Simulation summary

orthorhombic Pd5Si (space group Cmcm, orthorhombic); DFT-r2SCAN; CIELAB lightness L*: 82; a*: 1; b* coordinate in CIELAB colour space: 5; C*: 5
La8CuMn7O24 (space group P4/mmm); r²SCAN+U; computed energy gap Eg in the insulating spin channel: 2.40 eV
Sr3Y3MgTe8 (space group R-3m); r²SCAN+rVV10; hyperbolic window width: 0.00 eV; interband ε2 averaged over 800–2500 nm: 0.36
orthorhombic Y3Rh7P2 (space group Cmmm, orthorhombic); DFT-r2SCAN; absorption cross section per unit volume of a small sphere in water from 400 to 700 nm: 15 μm²/μm³; absorption cross section per unit volume of a small sphere in water from 700 to 1350 nm: 4.1 μm²/μm³
tetragonal CaPtAl5 (space group P4/mmm, tetragonal); DFT-r2SCAN; hyperbolic window width: 0.00 eV; interband ε2 averaged over 800–2500 nm: 24
orthorhombic Ba2Au6AlGe (space group Immm, orthorhombic); DFT-r2SCAN; CIELAB lightness L*: 75; a*: 2; b* coordinate in CIELAB colour space: 9; C*: 9
Mg3Au2Ga (space group P4/mmm); DFT-r2SCAN (remark: metallic, and in good metals electrons carry most of the heat); B/G ratio: 3.03; longitudinal elastic wave velocity (vl): 3.59 km/s; shear sound velocity: 1.72 km/s; average elastic wave velocity vm: 1.93 km/s; θ_Debye: 220 K; κ_min: 0.57 W m-1 K-1
monoclinic InSb2Se (space group P21/m, monoclinic); r²SCAN+rVV10; elastic constant C44: 22.4 GPa; elastic constant C55: 9.9 GPa; elastic constant C66: 14.5 GPa; elastic constant C15: -12.6 GPa; elastic constant C25: 1.7 GPa; elastic constant C35: -3.8 GPa